Simulation summary

Calculations on SrLaAg₂Ge₂ in P3̄m1, No. 164 with vdW-DF-cx (remark: doubtful: it relaxed to a cell whose proportions differ from the given one's by over 8%) yield a volume per atom of 24.2 Å³/atom.
With r2SCAN+rVV10, we obtain for ordered Sn₀.₅Ge₀.₅PbSe₄ in P2/m, No. 10 a volume per atom of 27.2 Å³/atom.
Calculations on gamma′-Ni₃Al (-1% uniaxial strain along [001]) with DFT-HSE06 yield a volume per atom of 11.1 Å³/atom.
With r2SCAN+SOC, we obtain for HfNbTi₂N₂ in Pm, No. 6 a volume per atom of 13.3 Å³/atom.